First-principles data

Within DFT (LDA), an antiparallel bilayer of Bi2SeTe2 sliding from AbCaB CbAcB to AbCaB AcBaC stacking (stacking sequence read from the bottom up, capital letters denote anions) (remark: not checked against measurements) is found to have a monolayer 2D elastic constant C11 of 63.7 N/m and a monolayer 2D elastic constant C12 of 16.3 N/m.